{"formula": "Au2Cs2S4Sn", "sg": "Fddd", "case": "at a temperature of 300 K", "xc": "r²SCAN+rVV10", "lattice thermal conductivity along the a axis [W/(m K)]": 1.2, "lattice thermal conductivity along the b axis [W/(m K)]": 0.54, "κph ∥ c [W/(m K)]": 0.43}
{"formula": "Ca2(C2O4)Cl2·2H2O", "sg": "C2/m", "case": "conduction electrons", "xc": "HSE06+SOC", "peak thermoelectric power factor per relaxation time at 300 K [×10¹⁰ W/(m K² s)]": 9.5, "peak thermoelectric power factor per relaxation time at 600 K [×10¹⁰ W/(m K² s)]": 14, "peak thermoelectric power factor per relaxation time at 900 K [×10¹⁰ W/(m K² s)]": 13}